First-principles data

At the r2SCAN+D3(BJ)-ATM level, Sc2GeSiO7 (Cm) shows a mean atomic volume of 11.9 Å3/atom.
At the PBEsol level, NaMg14V (P-6m2) (+1.6% biaxial strain in the (0001) plane) shows a cell length a of 6.439 Å, a cell length c of 10.16 Å, a volumetric mass density of 1.885 g/cm3, an average nearest-neighbour interatomic distance of 3.084 Å, a minimum first-shell coordination distance d_min of Mg of 3.033 Å and a longest Mg–neighbour distance in the first coordination sphere of 3.269 Å.
At the PET-OMat-S (machine-learned potential) level, ZrNbCN (P4/mmm) (+1% biaxial strain in the (001) plane, other dimensions held) shows an E_strain of 4.510 meV/atom and an average of the two in-plane principal stresses (tension taken as positive) of 5.981 GPa.
At the PBE0@PBE level, Ge3SiO8 (Immm) (-2.4% uniaxial strain along [100]) shows a calculated smallest direct gap of 4.797 eV.